At the r²SCAN level, H1 In1 Ni3 (Pm-3m) shows a formation energy from the elements of -0.1 eV/atom.

At the optB86b-vdW level, bismuth disulfide (C2/m) shows a formation energy from the elements of -0.3 eV/atom.